DFT results

Ta2WMoSe8 (space group P3m1), Nb substituting for Ta (site 2 of 2), 1 in 6
functional: MACE-MPA-0 (machine-learned potential)
remark: doubtful: it includes the strain energy of another functional's geometry
substitution energy: -0.18 eV

RuZnSn4 (space group I4/mcm), point defect Cu_Ru, 1 in every 4 substituted
functional: DFT-HSE06
remark: doubtful
substitution energy: 2.64 eV

cubic Laves phase NbCr2, point defect Fe_Cr, 1 in every 16 substituted
functional: PET-OMat-S (machine-learned potential)
substitution energy: 0.08 eV

La4AsTe3 (space group Cmmm), point defect Cl_Te (site 2 of 2), 1 in every 12 substituted
functional: DFT-r2SCAN
substitution energy: 0.11 eV

CaBe2Ge2-type ThCo2P2, point defect As_P (4-fold site), 1 in every 12 substituted
functional: DFT-PBEsol
substitution energy: 0.96 eV

AgCd2InS4 (space group Cm), point defect Bi_S (next to 1 Ag, 1 Cd and 2 In), 1 in every 16 substituted
functional: r²SCAN+SOC
remark: doubtful: it includes the strain energy of another functional's geometry
substitution energy: 2.22 eV

Ti4MoBi (space group C2/m), point defect Sb_Bi, 1 in every 6 substituted
functional: r²SCAN+rVV10+SOC
remark: doubtful: it includes the strain energy of another functional's geometry
substitution energy: -1.05 eV

Ba2BiNbO6 (space group C2/c), point defect Ca_Ba (site 2 of 2), 1 in every 8 substituted
functional: DFT-HSE06
substitution energy: -0.07 eV

Ti6Pt7Al16 (space group Fm-3m), point defect Hf_Ti, 1 in every 6 substituted
functional: MACE-MPA-0 (machine-learned potential)
substitution energy: -0.21 eV

Sr5Au2Ag (space group Fmmm), point defect Ni_Au, 1 in every 8 substituted
functional: DFT-PBEsol
substitution energy: 1.73 eV

TaNb2CrN2 (space group P4/nmm), Mn substituting for Cr, 1 in 8
functional: DFT-PBEsol
substitution energy: 0.12 eV

Ga5AlP4As2 (space group Pm), Sb substituting for P (site 1 of 4), 1 in 8
functional: r²SCAN+D3(BJ)
substitution energy: 1.07 eV